r2SCAN meta-GGA gives FeMn₂Si [F-43m] (treated as non-magnetic) a formation energy from the elements of 0.1 eV/atom.

r2SCAN meta-GGA gives yttrium(III) selenide [Fddd] a crystal density of 4.73 g/cm^3, an energy relative to the most stable decomposition products of -102 meV/atom and a cohesive energy of the solid of 5.36 eV/atom. As measured, it has a density of 5.13 g/cm³.

r2SCAN meta-GGA gives CrCs₂MnS₄ [C2] a magnetization M of 0.4 μB per atom.

DFT (PBE) gives CrPSSe₂ [Fdd2] a calculated direct gap E_g^dir of 0.69 eV.

DFT (PBE) gives Co₃HfSi₂ [P6/mmm] a formation energy from the elements of -0.7 eV/atom.

HSE06 hybrid DFT predicts that Cs2PtHg [Fm-3m] has a calculated direct gap E_g^dir of 1.00 eV.

r2SCAN meta-GGA gives EuIrSb [Pnma] a shear modulus G of 42 GPa and an elastic modulus of 111 GPa.

r2SCAN meta-GGA predicts that TlPbBiF6 [P-6] has a cell volume per atom of 16 Å3/atom.